First-principles data

Nb2N [P-31m, trigonal], carbon trapped by the nitrogen vacancy, minimum-energy V_N site, C neighbors: 6 Nb by r2SCAN (remark: rough, from a coarse k-mesh) → relaxation volume 1.1 Å³